Calculated properties

| crystal | symmetry | case | theory | remark | result |
|---|---|---|---|---|---|
| diamond cubic elemental silicon | - | substitutional Be dopant, charge -2 | DFT (PBEsol) | - | isotropic on-site force constant of Be 9.8 eV/Å² |
| 3C-carborundum | - | Be replacing C, charge +4, Be relaxed off the site, like an interstitial beside a vacancy | hybrid DFT (HSE06) | from a small supercell, whose images affect the defect strongly | smallest eigenvalue of the on-site force-constant matrix of Be 9.6 eV/Å²; Be self-force constant in the principal direction of intermediate stiffness 13.3 eV/Å²; maximum principal value of the onsite force-constant tensor Φii of the beryllium atom 13.3 eV/Å² |
| zinc blende Ge0.5Si0.5 | - | Be replacing Ge, ordered model, charge -2 | DFT (PBEsol) | from a small supercell, whose images affect the defect strongly | isotropic on-site force constant of Be 9.8 eV/Å² |
| zinc blende aluminium arsenide | F-43m | Be replacing Al, charge -1 | hybrid DFT (HSE06) | - | isotropic on-site force constant of Be 6.8 eV/Å² |